DFT results

VRhS$_{3}$ (Pnma, #62) / r²SCAN+rVV10 / ρ$_{calc}$ 5.00 g cm⁻³ / energy relative to the most stable decomposition products 91 meV/atom / atomisation energy per atom 4.86 eV per atom
W$_{2}$NdO$_{7}$ (Cmcm, #63) / DFT-r2SCAN / ρ$_{calc}$ 8.21 g cm⁻³ / energy relative to the most stable decomposition products 105 meV/atom / DOS at the Fermi level 0.11 per eV per atom
In$_{3}$Co$_{3}$P$_{4}$ (P1, #1) / r²SCAN+rVV10 / ρ$_{calc}$ 6.13 g cm⁻³ / energy relative to the most stable decomposition products 60 meV/atom / atomisation energy per atom 4.04 eV per atom / DOS at the Fermi level 0.26 per eV per atom
V$_{3}$Ca$_{2}$O$_{8}$ (C2/m, #12) / r²SCAN+U / ρ$_{calc}$ 3.83 g cm⁻³ / energy relative to the most stable decomposition products 23 meV/atom
nickel monocarbide (NiC) (P4/mbm, #127) / DFT-r2SCAN / ρ$_{calc}$ 6.36 g cm⁻³ / atomisation energy per atom 5.59 eV per atom / DOS at the Fermi level 0.287 per eV per atom
Co$_{2}$TiAs (Fm$\bar{3}$m, #225) / DFT-r2SCAN / ρ$_{calc}$ 8.00 g cm⁻³ / energy relative to the most stable decomposition products 341 meV/atom / atomisation energy per atom 4.56 eV per atom / DOS at the Fermi level 0.36 per eV per atom
GaCrMoTe4 (P4/nmm) / r²SCAN+rVV10 / ρ$_{calc}$ 6.08 g cm⁻³ / energy relative to the most stable decomposition products 326 meV/atom / atomisation energy per atom 3.32 eV per atom / DOS at the Fermi level 0.46 per eV per atom
In$_{8}$FeMn$_{3}$Cu$_{4}$O$_{20}$ (P$\bar{6}$m2, #187) / r²SCAN+U / ρ$_{calc}$ 6.24 g cm⁻³ / energy relative to the most stable decomposition products 20 meV/atom
Cu$_{5}$Fe$_{3}$ (C2/m, #12) / DFT-r2SCAN / ρ$_{calc}$ 8.64 g cm⁻³ / energy relative to the most stable decomposition products 46 meV/atom / atomisation energy per atom 4.14 eV per atom / DOS at the Fermi level 0.44 per eV per atom
HfMg$_{2}$As (Pm, #6) / r²SCAN+rVV10 / ρ$_{calc}$ 5.95 g cm⁻³ / energy relative to the most stable decomposition products 69 meV/atom / atomisation energy per atom 3.87 eV per atom / DOS at the Fermi level 0.36 per eV per atom
CrBiBPTe$_{6}$ (P$\bar{1}$, #2) / r²SCAN+rVV10 / ρ$_{calc}$ 6.08 g cm⁻³ / energy relative to the most stable decomposition products 100 meV/atom / atomisation energy per atom 3.30 eV per atom
WZn$_{3}$PrN$_{5}$ (P2$_{1}$/c, #14) / DFT-r2SCAN / ρ$_{calc}$ 7.18 g cm⁻³ / energy relative to the most stable decomposition products 59 meV/atom
Al$_{6}$Rh$_{4}$MnLi (P$\bar{3}$m1, #164) / DFT-r2SCAN / ρ$_{calc}$ 6.56 g cm⁻³ / energy relative to the most stable decomposition products 20 meV/atom / atomisation energy per atom 4.88 eV per atom / DOS at the Fermi level 0.29 per eV per atom
GeV$_{2}$S$_{5}$ (P$\bar{4}$m2, #115) / r²SCAN+rVV10 / ρ$_{calc}$ 3.76 g cm⁻³ / energy relative to the most stable decomposition products 27 meV/atom / atomisation energy per atom 4.57 eV per atom
Pb2ZrTiO6 (P4mm) / DFT-r2SCAN / ρ$_{calc}$ 7.82 g cm⁻³ / energy relative to the most stable decomposition products 21 meV/atom / atomisation energy per atom 5.93 eV per atom
ZnBeWMoN4 (R3m) / DFT-r2SCAN / ρ$_{calc}$ 8.81 g cm⁻³ / energy relative to the most stable decomposition products 29 meV/atom / atomisation energy per atom 5.42 eV per atom
PtNi (Fm$\bar{3}$m, #225), no spin / DFT-r2SCAN / ρ$_{calc}$ 14.34 g cm⁻³ / atomisation energy per atom 4.66 eV per atom / DOS at the Fermi level 1.934 per eV per atom
VLaF$_{7}$ (P2$_{1}$2$_{1}$2$_{1}$, #19) / r²SCAN+U+rVV10 / ρ$_{calc}$ 3.97 g cm⁻³ / energy relative to the most stable decomposition products 13 meV/atom
Ga$_{8}$Si (Imma, #74) / DFT-r2SCAN / ρ$_{calc}$ 5.63 g cm⁻³ / energy relative to the most stable decomposition products 42 meV/atom / atomisation energy per atom 3.00 eV per atom / DOS at the Fermi level 0.12 per eV per atom
Bi2Te3-type indium(III) telluride / r²SCAN+rVV10 / ρ$_{calc}$ 6.57 g cm⁻³ / atomisation energy per atom 2.93 eV per atom / DOS at the Fermi level 0.218 per eV per atom; vs measured: In2Te3 (F-43m): density 5.8 g/cm³, cohesive energy 2.72 eV per atom (heats of formation)
Ta$_{2}$NO$_{7}$ (Pm, #6) / r²SCAN+rVV10 / ρ$_{calc}$ 5.52 g cm⁻³ / energy relative to the most stable decomposition products 201 meV/atom / atomisation energy per atom 6.20 eV per atom
SnTlPm$_{3}$Ca$_{3}$N$_{2}$ (R$\bar{3}$m, #166) / r²SCAN+rVV10 / ρ$_{calc}$ 6.32 g cm⁻³ / energy relative to the most stable decomposition products 6 meV/atom / DOS at the Fermi level 0.06 per eV per atom
WSn$_{2}$O$_{7}$ (P2$_{1}$, #4) / r²SCAN+rVV10 / ρ$_{calc}$ 7.51 g cm⁻³ / energy relative to the most stable decomposition products 34 meV/atom / atomisation energy per atom 5.60 eV per atom
AlPd$_{6}$FeB (P4/n, #85) / DFT-r2SCAN / ρ$_{calc}$ 9.66 g cm⁻³ / energy relative to the most stable decomposition products 51 meV/atom / atomisation energy per atom 4.72 eV per atom / DOS at the Fermi level 0.35 per eV per atom